Simulation summary

- (2×1)-reconstructed Ge(100) with each dimer atom capped by a single H compared with amorphous SiO₂ bearing 4.1 OH/nm², initial uptake of Si2H6 with no inhibitor, at 10 Pa precursor: transition-state theory on HSE06-D3(BJ)//r²SCAN+rVV10 (no better than guessing on published processes) (remark: r2SCAN+rVV10 missed its lab check on sticking probabilities; first steps on ideal surfaces, not a film's selectivity; one patch of a glass that a learned potential made; the slab has a lower form; this approach missed its lab check on selectivity) log10 of the uptake rate on H-terminated Ge normalized to that on SiO₂ at 400 °C -1.1, log10 of the uptake rate on H-terminated Ge normalized to that on SiO₂ at 500 °C -0.7, log10 of the uptake rate on H-terminated Ge normalized to that on SiO₂ at 600 °C -0.3